Computed values

[PBE] Zn6Se3TeS2 (P2) (remark: doubtful: it includes the strain energy of another functional's geometry): ΔE_f = -0.5 eV per atom
[PBE] Al4GaP5 (I-4m2, No. 119), +1% biaxial strain parallel to (001): static k value = 11
[PBEsol] NbTaCN (R3m, No. 160): density of states within about 0.4 eV of the Fermi energy = 0.311 states/eV per atom, configurational energy relative to the ordered R-3m structure containing 25% unlike pairs = -5.668 meV per atom
[vdW-DF-C09] Hf2Ni (Fm-3m, No. 225) (remark: without LO-TO splitting): maximum zone-center phonon frequency (no LO-TO splitting) = 190 cm-1